| crystal | symmetry | system | method | electron work function [eV] | experimental value |
|---|---|---|---|---|---|
| (0001)-oriented hcp Rh surface | P63/mmc | 17.5 Å slab | GGA-PBEsol | 5.4 | Rh (fcc, Fm-3m): work function = 4.98 eV (298 K) |